Q: What does r2SCAN give for the S-for-Al substitution at the coincidence-type interphase boundary between (111)-oriented Al₃Sc and (0001)-oriented Ti (ground-state site, 1 solute atom / 0.87 nm², 1:4 surface-cell match, in-plane rotation 0°, strain in Ti -1.6% and -1.6%) (remark: an idealized interface, with no sites tried inside the Ti)?
A: The distance between the sulfur solute and its closest titanium neighbor is 2.46 Å, the distance between the sulfur solute and its closest aluminum neighbor is 2.65 Å, the distance between the sulfur solute and its closest scandium neighbor is 2.80 Å, the Hirshfeld magnetic moment of the sulfur solute is 0.00 Bohr magnetons and the atomic volume of the S solute (Voronoi) is 16.5 Å³.